PBEsol with a finer k-mesh on r²SCAN+rVV10 geometries gives wurtzite AlN(0001) sandwiched between short-circuited Ru(0001) electrodes (8 cation planes thick, hcp Ru strained to fit the film, abrupt single-domain model, with 2/3 N added for each outermost cation at its top interface, polarized toward the top interface) (remark: not checked against measurements; includes any change in the interface's reconstruction) a ΔE(stoichiometric → N-rich interface), with N taken from N2 at 0 K, uncorrected of -0.91 eV per N added.